Simulation summary

HSE06 on r²SCAN geometries run on amorphous InGaZnO4 of low density (5.24 g/cm³), O atom (neighbours Zn at 2.01 Å (which has 4 O), Zn at 2.01 Å (4 O), In at 2.15 Å (6 O), In at 2.24 Å (6 O); 2.38 Å from the defect) at an O vacancy (charge +2; the missing O was bonded to 2 In and 1 Zn; nearest metals In at 2.0 Å, In at 2.1 Å, Zn at 2.3 Å, Ga at 3.1 Å and Zn at 3.2 Å) (remark: such values missed their lab check; a learned potential made the glass; includes a lasting rearrangement of the glass) finished: ¹⁷O quadrupolar coupling constant C_Q = -2.30 MHz, η (EFG) = 0.68